PET-OMat-S (machine-learned potential) run on NbMoCN in #156 finished: bulk modulus = 304 GPa